Computed values

We ran r²SCAN on an In atom (bonded to 4 O at 2.04 to 2.08 Å) in amorphous InGaZnO4 quenched at 270 K/ps (defect-free quenched configuration #5) (remark: such values missed their lab check, which had only other elements; a learned potential made the glass) and found that its ¹¹⁵In nuclear quadrupole coupling constant (C_Q) is -280 MHz and its η (EFG) is 0.41.